When Nb3Si2 [#127] (-1% biaxial strain in the (110) plane) is calculated with r2SCAN meta-GGA, the lattice parameter a is 6.715 Å, the c is 3.468 Å, the mass density is 7.112 g/cc, the average nearest-neighbor distance is 2.523 Å, the minimum first-shell distance around Si is 2.394 Å and the distance from Si to its farthest first-shell neighbor is 2.676 Å.